Simulation summary

We ran r2SCAN on Ia-3 In2O3 with 9.5×10²⁰ Ce atoms/cm³ occupying 3.12% of the In positions (r2SCAN cell dimensions of the dopant-free crystal, periodic neutral dopants on 6-coordinate sites with O ligands, local point group 2, spin-orbit effects excluded) (remark: not checked against measurements; another form is close in energy, and other methods may prefer it; the mass is rough, as the band is strongly mixed; dopant states pin the Fermi level, so the carrier count is an estimate) and found that its band velocity relative to the undoped band's (corrected for the array's band folding, conduction band, at the level that 0.5 electrons per dopant would reach) is 0.86.
When cyclo[CH(SiCl)CHCHCHCH]* dissociating to (Cp)* + SiCl* on the molybdenum/silicon-terminated tetragonal MoSi2(110) surface is calculated with r2SCAN+rVV10//rev-vdW-DF2 (remark: not checked against measurements), the energy of reaction with all species adsorbed separately is 0.21 eV.
We ran B3LYP-D4/C-PCM with no outer waters on the water-solvated [Sb(C10H13N2O8)] complex (roughly square pyramidal, singlet, ligand bound by 2 amine N and 3 carboxyl O, protonated at carboxyl O; ligand, in any protonation state: ethylenediaminetetraacetate) and found that its harmonic wavenumber of the highest-frequency mode is 3686 cm-1.
When Ru substituting for Si at the (011) twin boundary in MnP-type NiSi (1.51 solute atoms per nm²) is calculated with PBEsol + Landauer transport (remark: the same calculation in r2SCAN missed its lab check on pure metals' clean boundaries; may not be converged), the ΔRA relative to the clean boundary is 0.62 fΩ m², the Sharvin-corrected specific resistance is 2.40 fΩ m², the mean electron reflection probability is 57.8 % and the Landauer conductance per unit area is 0.2408 ×10¹⁵ S/m².